First-principles data

Q: What does DFT-r2SCAN give for an extra Sb atom in amorphous Ni60Nb40 (relaxed from the largest voids, mean over sites) (remark: not checked against measurements; a learned potential made the glass)?
A: The formation energy in the Sb-rich limit (bulk Sb reference) is 0.43 eV and the solution energy at the transition state of the lowest-barrier hop (bulk Sb reference) is 2.10 eV.

Q: What does DFT-HSE06 give for interstitial O near the interface of orthorhombic HfO2(100) on amorphous SiO2 (1.2 Å into the amorphous SiO2 from interface 1, bonded to 2 O at charge +2, bonded to 1 Hf + 1 Si at charge -2) (remark: one site in one model; this method missed its lab check)?
A: The a_iso (17O, atom with the most spin, q = -1) is -41.9 MHz.

Q: What does ωB97M-V/C-PCM//B3LYP-D4 give for the aqueous-phase attack of H2O on the oxide of SiGe (modeled by the Ge(OH)3-OSiH3 cluster) with rupture of the Ge–O bond (model with 4 extra explicit waters, reacting associatively in pure water) (remark: this method missed its lab check)?
A: The G_rel of the reactant complex (RC) at 25 °C, with the infinitely separated reactants set to zero is 14.9 kJ mol⁻¹, the free energy of intermediate 1 (adduct) at 25 °C with respect to the separated reactants is 37.3 kJ mol⁻¹, the Gibbs free energy of the second intermediate (adduct) relative to the separated reactants at 25 °C is 59.4 kJ mol⁻¹, the Gibbs energy ΔG at 25 °C of the third intermediate (an adduct) referenced to infinitely separated reactants is 47.3 kJ mol⁻¹ and the Gibbs energy ΔG of the post-reactive complex relative to the reactants at infinite separation (25 °C) is 31.3 kJ mol⁻¹.

Task: estimate the DFT-r2SCAN result for interstitial H near the interface of HfO2 on Ge(001) (0.4 Å into the Ge from interface 2, the lower (001) face of Ge against HfO2, bonded to 1 O at charge +1, bonded to 1 O at charge -1) (remark: one site in one model; shallow levels aren't counted; its depth differs with its charge).
Answer: stable defect charge state q from VBM to CBM of Ge 1 e

Q: What does optB88-vdW//rev-vdW-DF2 give for CO adsorbed on Al/Co-terminated CoAl(110) precovered with 5.5 AlCl per nm² (0.91 nm² cell) (remark: the same calculation in rev-vdW-DF2 missed its lab check on clean surfaces)?
A: The energy of adsorption (negative = exothermic) is -2.21 eV and the change in E_ads with respect to the pristine surface (positive = less strongly bound) is 0.02 eV.

Task: estimate the r2SCAN on r2SCAN+rVV10 geometries result for an unsupported (100) thin film of β-phase (C2/m) Ga2O3 with a thickness of 6 cation layers (12.2 × 3.0 × 5.8 Å indexing cell, p(2×1), bare, 2 Zn_Ga with 1 V_O per 35 Å² cell, surface-cation-layer dopants) (remark: the same calculation in r2SCAN+rVV10 missed its lab check).
Answer: zinc segregation energy relative to the mid-slab position, negative values favorable -0.426 eV per Zn

Q: What does dielectric-dependent r2SCAN hybrid on r2SCAN geometries give for P_Ga at the As core of the 30° Shockley partial dislocation in GaAs (gallium arsenide) (space group F-43m, no. 216) (Burgers vector 1/6⟨112⟩, line along ⟨110⟩, glide plane (111), core structure: glide set, with its core atoms paired along the line, one defect per 16.0 Å of line) (remark: the same calculation in r2SCAN missed its lab check in Si)?
A: The defect–dislocation binding energy at midgap E_F, q = 0 at the core and q = +2 in the bulk, positive for attraction is 0.89 eV.

Task: estimate the rev-vdW-DF2 result for the surface reaction MoO2I2_ads → MoO2I_ads + I_ads on Mo(321) with 5.4 × 10¹⁴ cm⁻² of preadsorbed Al (in-plane cell area 1.11 nm²).
Answer: Mo-I bond length in the transition state (breaking bond) 3.33 Å, TS imaginary mode frequency with a frozen slab (absolute value) 39 cm^-1, net QTAIM charge on the adsorbate in the transition state -3.18 e and ZPE correction to E_a,fwd -0.01 eV

Task: estimate the LAK on r2SCAN geometries result for a Zn atom (bonded to 4 O at 1.92 to 2.04 Å) in amorphous In-Ga-Zn oxide (In:Ga:Zn = 3:2:1) (defect-free, quenched sample 7) (remark: such values missed their lab check; a learned potential made the glass).
Answer: ⁶⁷Zn NMR quadrupolar coupling parameter C_Q 25.3 MHz

Task: estimate the PBEsol on r2SCAN geometries result for Re on W's site in amorphous W64B20N16 (mean over sites) (remark: not checked against measurements; a learned potential made the glass).
Answer: E_f of the substitutional defect relative to bulk Re and bulk W -0.05 eV

Task: estimate the LAK on r2SCAN geometries result for an O atom (bonded to 3 In at 2.08 to 2.11 Å) in amorphous In-Zn oxide (In:Zn = 5:1) (defect-free, quenched sample 4) (remark: such values missed their lab check; a learned potential made the glass).
Answer: ¹⁷O QCC (C_Q) 3.56 MHz

Q: What does r2SCAN+rVV10 give for a gain peak (mostly the C-H stretch of CH bonded to two C and Hf) in the infrared difference spectrum (after less before, reacting groups only, field normal to the surface, 20 cm-1 line width) of the step Si-H* + Hf(MeCp)2Me(OMe) → Si-Hf(MeCp)2(OMe)* + CH4 on H/Si(100)-(2×1) at 1 ML coverage (one H on each dimerized Si) (in-plane cell area of 1.2 nm²) (remark: the product may have lower forms)?
A: The harmonic frequency is 3205 cm^-1.

Q: What does TASK on r2SCAN geometries give for Si_N-doped cubic BN (F-43m) at 3.12% N-site occupancy (2.7×10^21 cm^-3) (periodic impurity array (q = 0), undoped r2SCAN latt. params., site sym. 3m, w/o SOC) (remark: not checked against measurements; another form is close in energy, and other methods may prefer it; one dopant per cell can't show mixed charge states)?
A: The number of mobile carriers per dopant in the bands of the host is 0.00.

Q: What does DFT-r2SCAN give for Ta impurity in Mo3Si (trimolybdenum silicide) (space group Pm-3n, no. 223) (Δμ_i ≤ 0 and vacancy E_f ≥ 0 as the only bounds on the rich limits, no limits from other compounds) (remark: not checked against measurements)?
A: The equilibrium E_a for interstitial diffusion from the ground-state site, Mo-rich is 9.66 eV and the equilibrium E_a for interstitial diffusion from the ground-state site, Si-rich is 10.10 eV.

Task: estimate the RPBE result for Re segregant at the Σ3 (111)[1-10] STGB in bcc W (0.70 nm² per solute atom) (remark: only its sign in r2SCAN was checked against measurements).
Answer: Rice-Wang change in cleavage work per impurity atom (negative when embrittling), impurity at its minimum-energy site on either cleaved surface 0.13 eV

Task: estimate the DFT-HSE06 result for a nearest-neighbor Be_C–S_C pair in diamond (carbon) (charge -1, spin 1/2, about Cs symmetry, nucleus: C with 4 C at 1.54 to 1.56 Å, 2.96 Å from the atom with the most spin).
Answer: ¹³C hyperfine tensor eigenvalue with the smallest absolute value 25.9 MHz, intermediate-magnitude principal value of the ¹³C hyperfine tensor 26.6 MHz, A(¹³C) principal value (largest in magnitude) 29.4 MHz and part of the ¹³C hyperfine constant a_iso due to core-electron spin polarization 0.13 MHz

Task: estimate the harmonic transition-state theory on r2SCAN+rVV10//rev-vdW-DF2 result for SiH2Cl2* → SiH2Cl* + Cl* on CoSi2(111), Si-terminated, 0.7 iPr-DAD nm⁻² precoverage (1.49 nm² cell, iPr-dad: 1,4-diisopropyl-1,4-diazabutadiene) (remark: the same calculation in rev-vdW-DF2 missed its lab check on clean surfaces' barriers).
Answer: base-10 logarithm of the forward reaction rate constant in s⁻¹ at 200 °C 5.1, base-10 logarithm of the forward reaction rate constant in s⁻¹ at 300 °C 6.3, base-10 logarithm of the forward reaction rate constant in s⁻¹ at 400 °C 7.1, log10 of the reverse rate constant in s⁻¹ at 300 °C, per site at unit coverages -2.6 and log₁₀ of the reaction probability per gas-surface collision at 300 °C, without blocking by the layer -5.9

Task: estimate the optB88-vdW//rev-vdW-DF2 result for the reaction HfCp2(NH)Cl2* → HfCp2(NH)Cl* + Cl* on Hf/N-terminated HfN(100) (remark: this method puts whole depositions too far uphill).
Answer: ΔE_rxn (species adsorbed separately) -0.72 eV

Task: estimate the G0W0@ωB97X-D3(BJ)//ωB97X-D3(BJ) result for gaseous Nb(SH)3 (name: tris(sulfanyl)niobium) (remark: not checked against measurements).
Answer: IE of occupied level 13, numbered from the top with degenerate levels merged 22.2 eV

Task: estimate the DFT-r2SCAN result for the La_Zr defect in zircon (ZrSiO4) (defect charge of -1) (remark: such values missed their lab check; the frozen core may make Si's shifts 10 to 20% too large).
Answer: mean initial-state Si 2p binding energy shift of 2 atoms at 3.1 Å from the defect centre, relative to the pristine crystal -0.45 eV and initial-state Si 2p BE shift vs. pristine bulk (one atom, 3.7 Å from defect center) -0.42 eV

Task: estimate the r2SCAN with HSE06 band edges result for the As_i defect in rhombohedral lanthanum aluminate (space group R-3c, no. 167) (remark: a lower state may be missing; the guest may have taken a host atom's site; r2SCAN misplaces the host's 4f levels; an unsure finite-size correction; the host's gap may be too narrow).
Answer: trap level E_t − E_v (5+/3+) 1.60 eV and trap depth E_c − E_t (5+/3+) 3.72 eV

Q: What does r2SCAN with half a core hole give for an O atom (neighbours Ga at 1.85 Å (which has 4 O), Zn at 2.02 Å (4 O), Zn at 2.03 Å (4 O), Zn at 2.20 Å (4 O); 2.89 Å from the defect) at an O vacancy (charge 0; the missing O was bonded to 2 Ga and 1 Zn; nearest metals Ga at 1.5 Å, Ga at 1.6 Å, Zn at 2.0 Å, Zn at 2.7 Å and Zn at 3.6 Å) in gallium zinc oxide (amorphous, 1 Ga per 2 Zn) (broadening width 1 eV, energies corrected to reproduce the experimental peak in ZnO) (remark: such values missed their lab check; a learned potential made the glass)?
A: The X-ray absorption onset E_onset at the O K edge (0.25 Mb criterion) is 531.82 eV, the centre of gravity of the oxygen K-edge X-ray absorption spectrum over 528–548 eV is 538.94 eV, the O K-edge NEXAFS peak position (1st of 3) is 534.0 eV, the O K-edge XAS peak position (peak 2 of 3) is 537.1 eV and the energy position of peak 3 of 3 in the O K-edge absorption spectrum is 543.3 eV.

Q: What does DFT-HSE06 give for the Hg_Sn defect in cassiterite (tin dioxide) (ground-state configuration in each charge state) (remark: the supercell may bias an open shell's anisotropy; not checked against measurements)?
A: The minimum principal component of the elastic dipole tensor for q = 0 (positive = expansive) is 4.6 eV, the intermediate eigenvalue of the elastic dipole tensor in charge state 0 (positive for lattice expansion) is 5.6 eV and the largest principal value of the elastic dipole tensor in charge state 0 (positive for lattice expansion) is 8.7 eV.

Q: What does r2SCAN+rVV10 give for ZrO2:(Ca,Mo) in the polar Pca2₁ phase, on 6.25% and 6.25% of cation sites respectively (zero stress, single Zr28Ca2Mo2O64 SQS, single domain, axis 1 ∥ long axis, axis 3 ∥ P (fluorite reference)) (remark: not checked against measurements)?
A: The stress-form piezoelectric constant (e33) is -2.11 C/m², the stress-form piezoelectric constant (e31) is -2.57 C/m², the stress-form piezoelectric constant (e32) is -2.33 C/m², the stress-form piezoelectric constant (e15) is -0.31 C/m² and the stress-form piezoelectric constant (e24) is 0.84 C/m².